First-principles data

Task: estimate the r2SCAN+rVV10 on r2SCAN geometries result for one impact of a neutral 50 eV Ar atom on self-standing graphene sheet (angle to normal: 55°, impact parameters: 1.92 Å and 1.27 Å (two top-layer C atoms), slab temperature: 0 K, time: at max. force on projectile) (remark: not checked against measurements; one trajectory, not a mean).
Answer: potential energy relative to the slab at rest and the projectile at infinity 10.75 eV

Task: estimate the r2SCAN+rVV10 on r2SCAN geometries result for one impact of a neutral 50 eV Ar atom on (0001) surface of β-Si3N4 bearing 6.0 NH2 and 6.0 NH per nm², with 4.0 NH2 per nm² replaced by F (incident along the normal, aimed at a point 0.1 Å from the highest Si atom, on a line that passes 0.54 Å from H 0.8 Å above the top and 0.95 Å from N at the top, slab at 0 K, at the moment of the greatest force on the projectile) (remark: not checked against measurements; one trajectory, not a mean).
Answer: potential energy relative to the slab at rest and the projectile at infinity 22.58 eV

Q: What does r2SCAN+rVV10 on r2SCAN geometries give for one impact of a neutral 25 eV C atom on bare monoclinic HfO2(-111) (incident along the normal, on a line that passes 0.80 Å from O 1.2 Å below the top and 1.59 Å from Hf 1.2 Å below the top, slab at 0 K, at the moment of the greatest force on the projectile) (remark: not checked against measurements; one trajectory, not a mean)?
A: The potential energy relative to the slab at rest and the projectile at infinity is 9.03 eV.

Task: estimate the RPBE on r2SCAN geometries result for one impact of a neutral 25 eV Ar atom on bare Ge(100), with buckled dimers (p(2×2)) (incident along the normal, on a line that passes 1.00 Å from Ge 1.6 Å below the top and 1.57 Å from Ge 3.0 Å below the top, slab at 0 K, at the moment of the greatest force on the projectile) (remark: not checked against measurements; one trajectory, not a mean).
Answer: potential energy relative to the slab at rest and the projectile at infinity 11.70 eV

Task: estimate the PBEsol on r2SCAN geometries result for one impact of a neutral 15 eV Ar atom on initially bare Cu(111), after adding 9.1 Cl per nm² (incident along the normal, aimed at a point 0.1 Å from the middle of the widest gap between the top atoms, on a line that passes 0.09 Å from Cu 0.5 Å below the top and 1.39 Å from Cu 2.5 Å below the top, slab at 0 K, at the moment of the greatest force on the projectile) (remark: not checked against measurements; one trajectory, not a mean).
Answer: potential energy relative to the slab at rest and the projectile at infinity 9.81 eV

Task: estimate the RPBE on r2SCAN geometries result for one impact of a neutral 25 eV Ar atom on monolayer WS2 (incident along the normal, aimed at a point 0.1 Å from the highest W atom, on a line that passes 1.77 Å from S at the top and 1.80 Å from S at the top, slab at 0 K, at the moment of the greatest force on the projectile) (remark: not checked against measurements; one trajectory, not a mean).
Answer: potential energy relative to the slab at rest and the projectile at infinity 18.96 eV

Task: estimate the DFT (r2SCAN) result for one impact of a neutral 25 eV N atom on monolayer MoS2 (0° incidence along the surface normal, b = 1.44 Å and b = 1.89 Å for two top-layer S atoms, T_s = 0 K, when the projectile feels the largest force) (remark: not checked against measurements; one trajectory, not a mean).
Answer: potential energy relative to the slab at rest and the projectile at infinity 3.58 eV

Task: estimate the PBEsol on r2SCAN geometries result for one impact of a neutral 50 eV Ar atom on α-quartz SiO2(0001) with 9.7 geminal silanols per nm² after substituting Cl for 9.7 OH per nm² (normal incidence, impact parameter 1.93 Å to Cl (0.7 Å above the top) and 0.54 Å to O (1.4 Å below the top), slab at 0 K, at the instant of peak force on the projectile) (remark: not checked against measurements; one trajectory, not a mean).
Answer: potential energy relative to the slab at rest and the projectile at infinity 19.26 eV